Calculated properties

Q: What does PBEsol + defect scattering theory give for O at a vacancy of Pt near Pt on Si's site in PtSi (space group Pnma, No. 62) (remark: not checked against measurements; the crystal distorts easily, so it may depend on the cell; may depend on the cell's size)?
A: The direction-averaged residual resistivity per atomic percent in the dilute limit is 53.4 μΩ cm per at.%, the a-axis residual resistivity per atomic percent in the dilute limit is 49.9 μΩ cm per at.%, the residual resistivity increase per at.% of defects along [010], dilute limit is 49.1 μΩ cm per at.% and the residual resistivity increase per at.% of defects along [001], dilute limit is 61.2 μΩ cm per at.%.

Task: estimate the r²SCAN result for an O atom (neighbours Ga at 1.85 Å (which has 4 O), Ga at 1.90 Å (3 O), In at 2.16 Å (5 O); 2.93 Å from the defect) at an O vacancy (charge 0; the missing O was bonded to 1 In, 1 Ga and 1 Zn; nearest metals Ga at 1.6 Å, Zn at 1.6 Å, In at 1.9 Å, Ga at 3.5 Å and Ga at 3.6 Å) in InGaZnO4 quenched into the amorphous state at 3 K ps⁻¹ (remark: such values missed their lab check; a learned potential made the glass).
Answer: nuclear quadrupole coupling constant C_Q of ¹⁷O 5.65 MHz and electric-field-gradient (EFG) asymmetry η 0.55

Q: What does G0W0@ωB97X-D3(BJ)//ωB97X-D3(BJ) give for gaseous SnMe3(O2CH) (name: (formato)trimethyltin)?
A: The IE of occupied level 1, numbered from the top with degenerate levels merged is 10.4 eV.

Q: What does LDA on r2SCAN+rVV10 geometries give for a short-circuited TiN(111)/HfO2(001)/TiN(111) capacitor with a polar Pca2_1 film and Ti-terminated electrodes (8 cation planes thick, rock-salt TiN strained to fit the film, abrupt single-domain model, polarization counted from cubic fluorite, with 1/2 O added for each outermost cation at its top interface, polarized toward the top interface) (remark: not checked against measurements)?
A: The through-thickness electric field in the film (positive along P, negative against it) is -0.7 MV/cm.

Q: What does r²SCAN give for Sr on Zr's site next to interstitial F in monoclinic ZrO2 (space group P21/c) (charge -3, atom: Sr with 7 O at 2.32 to 2.52 Å and 1 F at 2.49 Å, part of the defect)?
A: The ground-state q_Bader(Sr) is 1.59 e.

Task: estimate the HISS + transition-state theory with a kT/h prefactor result for near-interface V_O, monoclinic HfO2(001) on amorphous SiO2 (0.5 Å into the monoclinic HfO2 from interface 2, total charge +2, reaction: H in the O vacancy + H on a nearby anion → the vacancy + H2) (remark: one path at one site in one model; an end point may not be fully relaxed; more than one step, with one saddle converged; not checked against measurements).
Answer: common logarithm of the zero-point-corrected back-reaction rate in s⁻¹ at 125 °C 1.8 and common logarithm of the zero-point-corrected back-reaction rate in s⁻¹ at 400 °C 6.6

Task: estimate the HSE result for missing oxygen atom in amorphous Sn-Zn oxide with an Sn-to-Zn atomic ratio of 1:2 (remark: a learned potential made the glass; not checked against measurements; the RPA puts such levels lower in energy; some of its traps are shallow in r2SCAN, and may ionise in a larger cell).
Answer: σ of ε(+2/0) over sites 0.45 eV, std. dev. of ε(+2/0) across sites, each charge state taken after any hop to lower energy 0.43 eV and SD over sites of the +2/0 charge transition level, without a site change between charge states 0.30 eV

Task: estimate the r2SCAN on r2SCAN+rVV10 geometries result for an N atom (bonded to N, and to 3 Al of the surface) of intact adsorbed N2O on bare Al(111) (coverage 0.91 per nm²) (remark: at best metastable, as a reacted form is lower).
Answer: ground-state partial charge on N from Bader analysis -1.50 e, Bader atomic charge q(N) in the core-hole final state, hole charge counted -1.30 e and adsorbate Bader electron gain in the core-hole state (overstates charge transfer) 0.69

Task: estimate the rev-vdW-DF2 result for the band of the O-H stretch of OH bonded to Ru (one mode per cell) at the reacting site after the step O-Ru(C5H5)* + H2O → O-Ru(OH)* + CpH (earlier: RuCp2 binds at O-H and loses Cp as CpH) on α-cristobalite SiO2(101) with 4.9 single silanols per nm² (1.6 nm² cell) (remark: such values missed their lab check in r2SCAN+rVV10; the product may have lower forms).
Answer: harmonic frequency 3588 cm⁻¹

Task: estimate the r2SCAN+rVV10 result for a Si dangling bond (backed by two Si and one Ge) near the interface of HfO2/SiO2 on Si0.75Ge0.25(001) strained to Si (0.4 Å into the Si0.75Ge0.25 from interface 1, the upper (001) face of Si0.75Ge0.25 against SiO2, total charge 0, reaction: Si-H + H2O → Si-OH + H2) (remark: one path at one site in one model; more than one step, with one saddle converged; not checked against measurements).
Answer: forward energy barrier 2.96 eV

Q: What does ωB97M-V//ωB97X-D3(BJ) give for gaseous MoCl3F?
A: The multiplicity of the electronic ground state is 3.

Q: What does r2SCAN+rVV10 give for a substrate-free ZrO2 film with a thickness of 6 cation layers, cut parallel to the (001) plane of the polar Pca21 crystal (polar c axis, 1 × 2 in-plane cell, 2 OH⁻/H⁺ pairs (OH⁻ added to the positive face, H⁺ to the negative face), Ta_Zr and N_O co-doping at 1 and 1 per 53 Å² cell, dopants at the negative face in its outermost cation layer) (remark: not checked against measurements)?
A: The solution energy for uptake of monoclinic TaON and release of monoclinic ZrO2 is -0.544 eV per Ta.

Task: estimate the r²SCAN result for an O atom (bonded to 1 Ga and 2 Zn; 3.04 Å from the defect) at interstitial H (charge -1; as a hydroxyl; nearest metals Ga at 2.5 Å, Zn at 2.5 Å, In at 3.0 Å, In at 3.0 Å and Ga at 3.0 Å) in amorphous phase of In-Ga-Zn-O with 1:3:6 cation stoichiometry (remark: not checked against measurements; a learned potential made the glass; it may ionize in a larger cell; metals trap two of the electrons, and in HSE06 such forms are almost never as stable as charge +1; without the cell's charged background, about 0.2 eV higher per unit of positive charge; with the core hole its sign may differ).
Answer: initial-state O 1s core-level binding energy shift relative to the O average in the defect-free film -0.42 eV and ΔE_B(O 1s, initial state) with respect to the same site in the defect-free cell -0.17 eV

Task: estimate the ωB97M-V//ωB97X-D3(BJ) result for the homogeneous gas reaction in which TiH2F2 and SiH4 swap ligands to yield TiH3F and SiH3F (remark: not checked against measurements).
Answer: enthalpy of reaction at 298 K 106.1 kJ mol⁻¹, molar Gibbs energy change on reaction at 100 °C and a pressure of 1 bar 102.9 kJ mol⁻¹, molar Gibbs energy change on reaction at 200 °C and a pressure of 1 bar 102.0 kJ mol⁻¹, molar Gibbs energy change on reaction at 300 °C and a pressure of 1 bar 101.1 kJ mol⁻¹ and molar Gibbs energy change on reaction at 400 °C and a pressure of 1 bar 100.2 kJ mol⁻¹

Task: estimate the GGA-PBEsol result for Ru segregant at the N-terminated Rh(111)/TiN(111) coincidence interface (Γ = 1/1.00 atoms/nm², 16:13 interface supercell, twisted by 13.9°, TiN lattice strained -0.4% and -0.4%) (remark: the same calculation in r2SCAN missed its lab check; an idealized interface, with no sites tried inside the TiN).
Answer: Rice-Wang ΔW_sep per solute, solute retained on the cleaved TiN surface (< 0 embrittling) 0.53 eV

Task: estimate the harmonic transition-state theory on optB88-vdW//rev-vdW-DF2 result for the elementary step SiH2F* + * → SiHF* + H* on Pt(111) (remark: the same calculation in rev-vdW-DF2 missed its lab check on barriers; the saddle is mainly another motion than the bond's breaking).
Answer: log₁₀ of the forward rate constant k_f (s⁻¹) at 200 °C 11.9, log₁₀ of the forward rate constant k_f (s⁻¹) at 300 °C 11.9, log₁₀ of the forward rate constant k_f (s⁻¹) at 400 °C 12.0 and log10(k_rev/s⁻¹) at 300 °C, per site at unit coverages 3.6

Q: What does r2SCAN-D4/SMD//B3LYP-D4 give for the reaction of H3PO4 with WO2(OH)–OWO2OH (model compound for WO3) that cleaves the W–O linkage in aqueous solution (1 further explicit water, etchant at 1 mol/L, an alternative to the lowest path found, a path on which the metal first binds the new group) (remark: this method missed its lab check; the metal has fewer neighbors than in many solids, so may react far more easily than its film; the metal may hold too few waters; ωB97M-V's barriers on metals are below measured ones; forms with a further bridge, which can be much lower, were left out)?
A: The largest free energy barrier at 25 °C measured from the reactants or any preceding minimum is 47.8 kJ mol⁻¹.

Task: estimate the optB86b-vdW on r2SCAN geometries result for calcium replacing hafnium in HfC (space group Fm-3m, No. 225) (remark: not checked against measurements).
Answer: solution energy of Ca relative to bulk Ca and bulk Hf 4.29 eV

Task: estimate the HSE result for palladium replacing aluminum in wurtzite AlN (space group P63mc, No. 186) (charge -2, spin 1/2, about Cs symmetry, nucleus: Pd with 4 N at 2.15 to 2.31 Å, part of the defect and with the most spin) (remark: transition-metal guests' couplings missed their lab check; the orbital term is left out, and may be large).
Answer: A_iso(¹⁰⁵Pd) 79.5 MHz and ¹⁰⁵Pd axial hyperfine constant b (with A∥ = a + 2b) -39.2 MHz

Task: estimate the LAK on r2SCAN geometries result for a Ga atom (neighbours O at 1.92, 1.93 and 2.04 Å; H at 1.54 Å; nearest metal Ga at 3.15 Å; 1.54 Å from the defect) at an O vacancy with one H 2.3 Å away (charge 0; as H on metal; the missing O was bonded to 2 Ga and 1 Zn; the metals nearest to the vacant site are Ga at 1.6 Å, Zn at 2.6 Å, Ga at 2.9 Å, Zn at 3.4 Å and Ga at 3.4 Å) in amorphous phase of In-Ga-Zn-O with 2:3:1 cation stoichiometry (remark: not checked against measurements; a learned potential made the glass; the isotropic part lacks core polarization; this form is never the stable one in HSE06).
Answer: isotropic hyperfine parameter for ⁶⁹Ga 143 MHz, smallest-magnitude principal value of the ⁶⁹Ga hyperfine tensor 136 MHz, intermediate-magnitude principal value of the ⁶⁹Ga hyperfine tensor 137 MHz and principal ⁶⁹Ga hyperfine coupling constant of largest magnitude 155 MHz

Task: estimate the ωB97M-V//ωB97X-D3(BJ) result for the gas-phase dissociative ionization e⁻ + TePhCl → TePh⁺ + Cl + 2 e⁻ (remark: not checked against measurements).
Answer: thermodynamic energy threshold E_thr at 0 K 10.53 eV

Task: estimate the r2SCAN on r2SCAN+rVV10 geometries result for a Cl atom (in Cl2Si; bonded to Si; one of 2 alike) of reacted SiCl2 (turned into Cl3Si (with Cl from the slab, on Si)) on silicon (100) surface in the 2×1 reconstruction with one chlorine atom bonded to each dimer atom (surface coverage 0.85 nm⁻²) (remark: other products may be lower).
Answer: ground-state partial charge on Cl from Bader analysis -0.72 e, Bader atomic charge q(Cl) in the core-hole final state, hole charge counted 0.01 e and adsorbate Bader electron gain in the core-hole state (overstates charge transfer) 0.50

Task: estimate the PW6B95-D3(BJ)//ωB97X-D3(BJ) result for the encounter complex for gas-phase conversion of SnH(CH3)3 and AlH3 into SnH2(CH3)2 and AlH2(CH3) by ligand exchange (in the singlet electronic state) (remark: not checked against measurements).
Answer: ΔH_298 with respect to the isolated reactants -51.7 kJ mol⁻¹

Task: estimate the HSE result for La on Hf's site next to Mg on Hf's site in HfO2 (space group Pca21) (charge 0, spin 1/2, about C1 symmetry, nucleus: Hf with 7 O at 2.02 to 2.25 Å, 4.59 Å from the atom with the most spin) (remark: the electron may be partly the host's own; the isotropic part lacks core polarization).
Answer: ¹⁷⁷Hf HFC principal value A_ii (lowest in magnitude) 3.37 MHz, ¹⁷⁷Hf HFC principal value A_ii (second largest in magnitude) 3.44 MHz and largest-magnitude principal value of the ¹⁷⁷Hf hyperfine tensor 7.36 MHz